Computed values

Formula & Space group & Theory & Plasma frequency [eV] & Rms Fermi velocity [×10⁵ m/s] & Resistivity times mean free path [×10⁻¹⁶ Ω m²] & Lowest plasma frequency [eV] & Highest plasma frequency [eV] & Resistivity times mean free path along best axis [×10⁻¹⁶ Ω m²] \\
\hline
orthorhombic CaPdAl & Pbcm, No. 57 & r2SCAN & 3.84 & 5.80 & 21.0 & 2.41 & 5.03 & 13.8 \\
Ca3Ni8Cu & R3m & r2SCAN & 2.68 & 2.37 & 19.2 & 2.31 & 2.84 & 17.2 \\
monoclinic Zn2Ga5Al5 & C2/m, No. 12 & r2SCAN & 8.37 & 11.6 & 8.78 & 7.30 & 9.33 & 7.54 \\
tetragonal HfPd6Au & P4/mmm, No. 123 & r2SCAN & 4.54 & 4.52 & 12.8 & 4.26 & 4.68 & 12.1 \\
Sc6NiZn5 & Cmmm & r2SCAN & 3.86 & 3.98 & 13.7 & 3.09 & 4.51 & 10.1 \\
orthorhombic Sr3Rh3Cu8 & Immm, No. 71 & r2SCAN & 2.40 & 2.79 & 27.7 & 1.97 & 2.80 & 19.7 \\
rhombohedral Sc2SeBr2 & R-3m, No. 166 & r2SCAN+rVV10 & 3.11 & 4.24 & 24.5 & 0.34 & 3.81 & 16.4 \\
tetragonal La2InF2 & I4/mmm, No. 139 & r2SCAN & 2.79 & 4.08 & 29.4 & 1.12 & 3.33 & 21.9 \\
hexagonal Ba2Mg6Sn3 & P-62m, No. 189 & r2SCAN & 2.08 & 3.82 & 45.6 & 1.48 & 2.94 & 23.6 \\
Y7AuS5 & Cmcm & r2SCAN & 3.03 & 4.08 & 23.3 & 2.29 & 3.73 & 16.1 \\
hexagonal GdPdPtIn & P63mc, No. 186 & r2SCAN & 4.82 & 5.93 & 13.4 & 4.21 & 5.09 & 12.0 \\
Pd4PtZn5 & P4/mmm & r2SCAN & 7.13 & 11.6 & 11.8 & 6.49 & 8.26 & 9.21 \\
orthorhombic EuCo2Ga3 & Cmcm, No. 63 & r2SCAN & 1.76 & 1.73 & 30.3 & 1.56 & 2.05 & 25.2 \\
hexagonal Pt9Ag3B5 & P-62m, No. 189 & r2SCAN & 3.66 & 5.68 & 22.0 & 2.38 & 5.37 & 10.2 \\
monoclinic Mg3Au4Ga2 & C2/m, No. 12 & r2SCAN & 6.77 & 11.1 & 12.3 & 6.09 & 7.15 & 10.7 \\
orthorhombic YSc5Mg6 & Immm, No. 71 & r2SCAN & 3.67 & 3.17 & 13.1 & 3.60 & 3.72 & 12.7 \\
tetragonal Zr2V2GeSi & P4mm, No. 99 & r2SCAN & 3.20 & 3.93 & 20.0 & 2.07 & 3.64 & 15.6 \\
Co2Ni2Ir5 & C2/m & r2SCAN & 4.02 & 2.79 & 9.99 & 3.23 & 4.50 & 8.49 \\
orthorhombic La2AuZn5 & Cmcm, No. 63 & r2SCAN & 3.31 & 3.84 & 18.2 & 2.44 & 3.91 & 13.3 \\
orthorhombic LaNi4Pt & Cmmm, No. 65 & r2SCAN & 3.99 & 3.64 & 12.7 & 3.78 & 4.36 & 10.4 \\
orthorhombic ZrNbN2 & Pbcm, No. 57 & r2SCAN & 3.77 & 4.39 & 16.1 & 1.88 & 5.31 & 8.55 \\
orthorhombic La2Pd5Ga3 & Ibam, No. 72 & r2SCAN & 3.06 & 3.65 & 21.2 & 2.46 & 3.44 & 18.2 \\
Ti2MnIr2ZnAl2 & P-4m2 & r2SCAN & 2.90 & 3.81 & 23.5 & 2.41 & 3.12 & 22.2 \\
hexagonal CePdHg & P-62m, No. 189 & r2SCAN & 2.84 & 2.84 & 18.8 & 2.56 & 3.32 & 14.2 \\